First-principles data

With MACE-MPA-0 (machine-learned potential), we obtain for the (10-11) surface of AlCu (R-3m) (7.2 Å film) a γ_surf of 0.9 J/m².

With PBE+D3, we obtain for the (10-10) 2H-aluminum phosphide surface (slab thickness = 16.6 Å) a γ_surf of 1.0 J/m².

Calculations on the (100) orthorhombic Ag3Sn surface (slab thickness = 9.6 Å) with PBE (remark: doubtful: it includes the strain energy of another functional's geometry) yield a γ_surf of 0.6 J/m².

Calculations on the (110) face of zinc selenide (ZnSe) (slab thickness = 6.1 Å) with PBEsol+D3(BJ) (remark: doubtful: it includes the strain energy of another functional's geometry) yield a γ_surf of 0.7 J/m². As measured, it has a surface energy of 0.6 J/m² ((110) face, fracture energy, fracture experiments).

Calculations on the (111) face of palladium (Pd) (slab thickness = 4.5 Å) with WC (remark: doubtful: it includes the strain energy of another functional's geometry) yield a γ_surf of 1.7 J/m². Experiment gives Pd (fcc, Fm-3m) a mean surface energy of 2.1 J/m².

Calculations on the (11-20) ordered Mg0.25Hg0.25Zn0.5S surface (P3m1) (slab thickness = 9.8 Å) with PBEsol yield a γ_surf of 0.4 J/m².

With PBEsol, we obtain for the (110) ScAg2Al surface (Fm-3m) (slab thickness = 9.2 Å) a γ_surf of 1.4 J/m².

Calculations on the (110) face of calcium hexaboride (CaB6) (Pm-3m) (slab thickness = 8.8 Å) with PET-OMat-S+D3(BJ) (machine-learned potential) yield a γ_surf of 3.2 J/m².

Calculations on the (110) RuNiGaAl surface (P4mm) (slab thickness = 8.4 Å) with PET-OMat-S (machine-learned potential) yield a γ_surf of 1.6 J/m².

With PBE, we obtain for the (110) surface of RbNaHI (P4mm) (6.1 Å film) a γ_surf of 0.1 J/m².

Calculations on the (111) L12 VPt3 surface (slab thickness = 4.5 Å) with SevenNet-l3i5 (machine-learned potential) yield a γ_surf of 1.3 J/m².

Calculations on the (110) ordered CsBr0.5I0.5 surface (P4/mmm) (slab thickness = 12.4 Å) with r2SCAN yield a γ_surf of 0.1 J/m².